DFT results

| Compound | Case | Functional | Remark | Result |
|---|---|---|---|---|
| bare NiSi(010), in the setting Pnma, whose b is the shortest axis | Br atom (bonded to Si, and to Ni of the surface) of intact adsorbed SiBr4, coverage 0.89 per nm² | RPBE ΔSCF on r2SCAN+rVV10 geometries | not checked against measurements; the thin slab distorts; the surface is metastable, as it has a lower form; at best metastable, as a reacted form is lower | core-level Br 3d5/2 binding-energy shift (relative to Br bonded to Si in gaseous SiBr4, after adding the adsorbate-free surface's work function) -1.45 eV |
| low-cristobalite SiO2 (101) facet terminated by single silanols at 4.9/nm² | Br atom (bonded to Hf; accepting an H bond from O; one of 4 alike) of intact adsorbed HfBr4, at a coverage of 0.61/nm² | HSE06 ΔSCF on r2SCAN+rVV10 geometries | not checked against measurements | core-level Br 3d5/2 binding-energy shift (relative to Br bonded to Hf in gaseous HfBr4) -1.68 eV |
| uncovered (111) face of copper | Br atom (in Br3Si; bonded to Si) of reacted SiBr4 (split into Br3Si (on Cu) and Br (on Cu)), at a coverage of 1.14/nm² | RPBE ΔSCF on r2SCAN+rVV10 geometries | not checked against measurements; other products may be lower | core-level Br 3d5/2 binding-energy shift (relative to Br bonded to Si in gaseous SiBr4, after adding the adsorbate-free surface's work function) -2.66 eV |
| bare (100) face of TiN | Br atom (bonded to Hf, and to Ti of the surface; one of 4 alike) of intact adsorbed HfBr4, at a coverage of 0.86/nm² | PBEsol ΔSCF on r2SCAN+rVV10 geometries | not checked against measurements | core-level Br 3d5/2 binding-energy shift (relative to Br bonded to Hf in gaseous HfBr4, after adding the adsorbate-free surface's work function) -3.43 eV |
| uncovered (111) face of iridium | Br atom (bonded to 3 Ir of the surface) of reacted HBr (split into Br (on Ir) and H (on Ir)), at a coverage of 0.98/nm² | PBEsol ΔSCF on r2SCAN+rVV10 geometries | not checked against measurements; other products may be lower | core-level Br 3d5/2 binding-energy shift (relative to Br bonded to H in gaseous HBr, after adding the adsorbate-free surface's work function) -2.35 eV |
| uncovered (110) face of tungsten | Br atom (bonded to Hf, and to 2 W of the surface; one of 2 alike) of intact adsorbed HfBr4, at a coverage of 0.88/nm² | PBEsol ΔSCF on r2SCAN+rVV10 geometries | not checked against measurements; at best metastable, as a reacted form is lower | core-level Br 3d5/2 binding-energy shift (relative to Br bonded to Hf in gaseous HfBr4, after adding the adsorbate-free surface's work function) -1.47 eV |
| (OH + H)/Si(100)-(2×1) (one pair per dimer, all OH on one side of the row) | Br atom (in HBr; bonded to H; accepting an H bond from O) of reacted HBr (split into Br (with no bond to the surface) and H (on O)), at a coverage of 0.85/nm² | PBEsol ΔSCF on r2SCAN+rVV10 geometries | not checked against measurements; other products may be lower | core-level Br 3d5/2 binding-energy shift (relative to Br bonded to H in gaseous HBr) -4.49 eV |
| bare RuAl(110) | Br atom (bonded to Si, and to Ru of the surface; one of 2 alike) of intact adsorbed SiBr4, coverage 1.00 per nm² | r2SCAN ΔSCF on r2SCAN+rVV10 geometries | not checked against measurements; at best metastable, as a reacted form is lower | core-level Br 3d5/2 binding-energy shift (relative to Br bonded to Si in gaseous SiBr4, after adding the adsorbate-free surface's work function) -1.32 eV; initial-state part of the Br 3d5/2 shift (relative to Br bonded to Si in gaseous SiBr4, after adding the adsorbate-free surface's work function) 1.23 eV; final-state (screening) part of the Br 3d5/2 shift (relative to Br bonded to Si in gaseous SiBr4, after adding the adsorbate-free surface's work function) -2.55 eV |
| uncovered (111) face of CoSi2 with a terminal silicon–cobalt–silicon trilayer | Br atom (bonded to Si and Co of the surface) of reacted HBr (split into Br (on Co and Si) and H (on Co)), at a coverage of 0.91/nm² | r2SCAN ΔSCF on r2SCAN+rVV10 geometries | not checked against measurements; other products may be lower | core-level Br 3d5/2 binding-energy shift (relative to Br bonded to H in gaseous HBr, after adding the adsorbate-free surface's work function) -3.11 eV; initial-state part of the Br 3d5/2 shift (relative to Br bonded to H in gaseous HBr, after adding the adsorbate-free surface's work function) 0.81 eV; final-state (screening) part of the Br 3d5/2 shift (relative to Br bonded to H in gaseous HBr, after adding the adsorbate-free surface's work function) -3.92 eV |
| amorphous HfO2 with 6.7 OH per nm² | Br atom (no bond to the surface; accepting 5 H bonds from O) of reacted HBr (split into Br (with no bond to the surface) and H (on O)), coverage 0.84 per nm² | HSE06 ΔSCF on r2SCAN+rVV10 geometries | not checked against measurements; one small patch, and a learned potential made the glass; other products may be lower | core-level Br 3d5/2 binding-energy shift (relative to Br bonded to H in gaseous HBr) -4.79 eV |
| hydroxylated alpha-phase Al2O3 (0001) with 15.3 × 10¹⁴ bridging OH groups per cm² | Br atom (bonded to Hf; accepting 2 H bonds from O; one of 4 alike) of intact adsorbed HfBr4, at a coverage of 0.73/nm² | HSE06 ΔSCF on r2SCAN+rVV10 geometries | not checked against measurements | core-level Br 3d5/2 binding-energy shift (relative to Br bonded to Hf in gaseous HfBr4) -3.83 eV |
| NH2-terminated AlN(0001) with NH3 replacing NH2 on one in four of the top Al atoms | Br atom (no bond to the surface; accepting 3 H bonds from N) of reacted HBr (split into Br (with no bond to the surface) and H (on N)), at a coverage of 1.00/nm² | HSE06 ΔSCF on r2SCAN+rVV10 geometries | not checked against measurements; the slab has an unscreened polarization field; other products may be lower | core-level Br 3d5/2 binding-energy shift (relative to Br bonded to H in gaseous HBr) -6.25 eV |
| Ru(0001), with a quarter layer of O in hcp hollows (2×2) | Br atom (bonded to 3 Ru of the surface; one of 2 alike) of reacted Br2 (split into 2 × Br (on Ru)), coverage 0.99 per nm² | RPBE ΔSCF on r2SCAN+rVV10 geometries | not checked against measurements; other products may be lower | core-level Br 3d5/2 binding-energy shift (relative to Br bonded to Br in gaseous Br2, after adding the adsorbate-free surface's work function) -3.35 eV |
| β-Si3N4(0001) with 6.0 NH2 and 6.0 NH per nm² | Br atom (bonded to Ti; accepting 2 H bonds from N; one of 4 alike) of intact adsorbed TiBr4, coverage 0.67 per nm² | HSE06 ΔSCF on r2SCAN+rVV10 geometries | not checked against measurements; less sure, as electrons probably drifted into a level that the hole pulls down | core-level Br 3d5/2 binding-energy shift (relative to Br bonded to Ti in gaseous TiBr4) -3.12 eV |
| Mo(110) surface with a 1/2 ML (2×1) oxygen overlayer in threefold sites | Br atom (bonded to Hf, and to Mo of the surface) of intact adsorbed HfBr4, at a coverage of 0.89/nm² | PBEsol ΔSCF on r2SCAN+rVV10 geometries | not checked against measurements; partly dissociated, with a bond stretched by over 18% | core-level Br 3d5/2 binding-energy shift (relative to Br bonded to Hf in gaseous HfBr4, after adding the adsorbate-free surface's work function) -1.81 eV |
| (100)-oriented Si0.5Ge0.5 in the 2×1 dimer reconstruction with one chemisorbed H at every dimer atom | Br atom (bonded to Si of the surface) of reacted Br2 (split into Br (on Ge) and Br (on Si)), at a coverage of 0.82/nm² | HSE06 ΔSCF on r2SCAN+rVV10 geometries | not checked against measurements; one random arrangement of the alloy; other products may be lower | core-level Br 3d5/2 binding-energy shift (relative to Br bonded to Br in gaseous Br2) -3.44 eV |
| bare MgO(100) | Br atom (bonded to Mg of the surface; accepting an H bond from O) of reacted HBr (split into Br (on Mg) and H (on O)), coverage 0.71 per nm² | PBEsol ΔSCF on r2SCAN+rVV10 geometries | not checked against measurements; other products may be lower | core-level Br 3d5/2 binding-energy shift (relative to Br bonded to H in gaseous HBr) -4.85 eV |
| uncovered (111) face of rhodium | Br atom (in BrSi; bonded to Si) of reacted SiBr4 (split into BrSi (on Rh) and 3 × Br (on Rh)), at a coverage of 1.01/nm² | r2SCAN ΔSCF on r2SCAN+rVV10 geometries | not checked against measurements; other products may be lower | core-level Br 3d5/2 binding-energy shift (relative to Br bonded to Si in gaseous SiBr4, after adding the adsorbate-free surface's work function) -2.07 eV; initial-state part of the Br 3d5/2 shift (relative to Br bonded to Si in gaseous SiBr4, after adding the adsorbate-free surface's work function) 0.17 eV; final-state (screening) part of the Br 3d5/2 shift (relative to Br bonded to Si in gaseous SiBr4, after adding the adsorbate-free surface's work function) -2.24 eV |
| (0001) face of SiC (4H polytype) bearing one OH per uppermost Si atom | Br atom (bonded to Hf; accepting an H bond from O; one of 4 alike) of intact adsorbed HfBr4, at a coverage of 1.02/nm² | r2SCAN ΔSCF on r2SCAN+rVV10 geometries | not checked against measurements; an idealized termination | core-level Br 3d5/2 binding-energy shift (relative to Br bonded to Hf in gaseous HfBr4) -3.46 eV; initial-state part of the Br 3d5/2 shift (relative to Br bonded to Hf in gaseous HfBr4) -2.32 eV; final-state (screening) part of the Br 3d5/2 shift (relative to Br bonded to Hf in gaseous HfBr4) -1.14 eV |
| bare m-ZrO2(-111) surface | Br atom (bonded to Zr of the surface) of reacted HBr (split into Br (on Zr) and H (on O)), at a coverage of 0.75/nm² | PBEsol ΔSCF on r2SCAN+rVV10 geometries | not checked against measurements; other products may be lower | core-level Br 3d5/2 binding-energy shift (relative to Br bonded to H in gaseous HBr) -3.72 eV |